DFT results

HSE06 predicts that a (11$\bar{2}$0)-oriented surface of CaBi$_{2}$O$_{6}$ (space group P$\bar{3}$1m) (5.5 Å thick layer) has an E$_{surf}$ of 1.0 J/m².

PET-OMat-S (machine-learned potential) predicts that ordered Sc$_{2}$Mg$_{0.5}$Cd$_{0.5}$S$_{4}$ (space group F$\bar{4}$3m) has an energy relative to the composition-weighted average of Sc$_{2}$CdS$_{4}$ and Sc$_{2}$MgS$_{4}$ in their Fd$\bar{3}$m forms of 1.017 meV/atom.

vdW-DF2 predicts that CaLa$_{2}$AgAu$_{5}$ (space group Amm2) has a near-Fermi-level density of states (DOS, window half-width ≈ 0.4 eV) of 0.639 states/eV per atom.

r²SCAN gives a (001) thin film of VCuAl (approximately 8 Å thick) a WF of 4.5 eV.

r²SCAN predicts that a neutral Pt vacancy in Y5Pt2Ag (space group I4/mcm) (32-atom cell) has a near-Fermi-level density of states (DOS, window half-width ≈ 0.4 eV) of 1.014 states/eV per atom.

PBEsol+D3 gives the (0001) surface of GaP (space group R-3m) (6.4 Å film) (remark: doubtful: it includes the strain energy of another functional's geometry) an E$_{surf}$ of 1.4 J/m². As measured, GaP (F-43m) has a surface energy of 2.6 J/m² (single crystal, (100) face, indentation bend fracture).

r²SCAN gives hafnium substituting for zirconium in ScZrRh$_{2}$ (space group Fm$\bar{3}$m) (site fraction 1/8) a near-Fermi-level density of states (DOS, window half-width ≈ 0.4 eV) of 0.721 states/eV per atom.

AM05+SOC predicts that PtIn2 (space group Fm-3m) has a near-Fermi-level density of states (DOS, window half-width ≈ 0.4 eV) of 0.395 states/eV per atom.